Within r²SCAN, MnNi6Ir2 (P-1) is found to have a site-resolved magnetic moment (Mn) of 3.46 μB and a site-resolved magnetic moment (Ir) of 0.31 μB.
Within r2SCAN+U, ThPaV2O8 (I-4) is found to have a site-resolved magnetic moment (Pa) of 0.10 μB.
Within r2SCAN+rVV10, Rb2PaCl4F2 (C2/m) is found to have a site-resolved magnetic moment (Pa) of 0.76 μB.
Within r2SCAN+U, BaMn(SO4)2 (P321) is found to have a site-resolved magnetic moment (Mn) of 4.30 μB.
Within r²SCAN, Ni4Rh (I4/mmm) is found to have a site-resolved magnetic moment (Rh) of 0.86 μB.
Within r²SCAN, CrFe4Rh (F-43m) is found to have a site-resolved magnetic moment (Cr) of -3.44 μB, a site-resolved magnetic moment (Fe) of 2.75 μB and a site-resolved magnetic moment (Rh) of 0.69 μB.
GdAg3Br6 (C2) was studied in r2SCAN+rVV10, where its site-resolved magnetic moment (Gd) equals 6.96 μB.
HfTa3Fe8 (R3m) was studied in r²SCAN, where its site-resolved magnetic moment (Hf) equals -0.42 μB.
Within r²SCAN, CoRh2Pt (P4/mmm) is found to have a site-resolved magnetic moment (Co) of 2.28 μB, a site-resolved magnetic moment (Rh) of 0.57 μB and a site-resolved magnetic moment (Pt) of 0.20 μB.
NaTlNpBr6 (P-31c) was studied in r2SCAN+rVV10, where its site-resolved magnetic moment (Np) equals 2.98 μB.
KCa2PuO6 (R3) was studied in r2SCAN+U, where its site-resolved magnetic moment (Pu) equals 1.27 μB.
Within r²SCAN, Ti2CrIr2AgAl2 (P-4m2) is found to have a site-resolved magnetic moment (Ti) of -0.27 μB and a site-resolved magnetic moment (Cr) of 1.97 μB.